| compound | symmetry | case | functional | surface energy [J/m²] |
|---|---|---|---|---|
| Na3YCl6 | #148 | (11-20)-oriented surface, d_slab = 14.1 Å | DFT (PBEsol) | 0.29 |